Computed values

1. InAl₅P₂As₄ (P3m1), under biaxial strain of -1% in the (0001) plane: DFT-HSE06 volume 22.5 Å³/atom
2. Lu₃O (P6₃22): optPBE-vdW calculated bandgap 0.00 eV
3. MgZn3S2Se2 (Cmm2): DFT-HSE06 calculated bandgap 2.98 eV
4. LiAs3O8 (C2/m), +1.5% biaxial strain in the (001) plane: DFT-r2SCAN maximum first-shell bond length around oxygen 1.859 Å, strain along the (001) plane normal -0.870 %
5. CaGaAsO (P63mc): r²SCAN+D4 harmonic average of the effective mass of holes over crystal directions 0.238 m0
6. PtNi₅ (P-62m): MS-B86bl (remark: doubtful: it includes the strain energy of another functional's geometry) enthalpy of formation -0.01 eV atom⁻¹
7. Hf₄MgC₂As (P-6m2), uniaxial [0001] strain of -0.8%: DFT-r2SCAN density of states within about 0.2 eV of the Fermi energy 0.518 states/eV per atom, elastic strain energy 0.658 meV per atom, stress along the uniaxial loading direction (positive for tension) -1.550 GPa
8. SrCrO₂ (P4/mmm): PBEsol+U maximum site-projected spin moment 2.920 Bohr magnetons
9. Al5N2Sb3 (Cm): PET-MAD-S 1.6 (machine-learned potential) bulk modulus B 58 GPa
10. TlRbSn₂O₃ (R-3m): DFT-PBEsol harmonic average of the effective mass of holes over crystal directions 0.238 m0, median energy of optical transitions 3.588 eV
11. BaCe2O4 (Cmcm): MACE-MPA-0 (machine-learned potential) (remark: without LO-TO splitting) maximum zone-center phonon frequency (no LO-TO splitting) 386 1/cm
12. SnGe₂ (C222₁): DFT-HSE06 calculated bandgap 0.46 eV
13. Tl2ZnF4 (I4/mmm), +2% biaxial strain in the (001) plane, other dimensions held: WC calculated bandgap 3.62 eV
14. TiZr₂C₂ (Immm): DFT-r2SCAN enthalpy of formation -0.82 eV atom⁻¹
15. CsHgScCl₆ (P312): G0W0+BSE Eb (lowest direct exciton) 1.446 eV, optical gap (lowest bright exciton) 4.132 eV, refractive index n at 589 nm with electron-hole interaction 1.727
16. W₃VO₈ (Pm), constrained to the Ti₃VO₈ lattice: MS1 magnetization M 0.07 μB/atom